* β-Si3N4, Al–H defect pair (Al_Si–H_i), lowest-energy configuration for each charge state: DD-r2SCAN (remark: the pair may not be bound; not checked against measurements) relaxation volume for q = -2, EF at the VBM 8.9 Å3, relaxation volume ΔV_rel of the -2 charge state, Fermi energy at the conduction band edge 4.4 Å3, rate of change of the formation energy with equibiaxial tensile strain in (001), charge -2, Fermi level at the top of the valence band -265 meV/%, dE_f/dε for uniaxial stress ∥ [100] (ε > 0 in tension, q = -2, EF = E_VBM, min. over orientations) -133 meV/%, upper limit over orientations of the formation energy vs. tensile strain slope, uniaxial stress along [100], charge -2, Fermi energy at the valence band edge -32 meV/%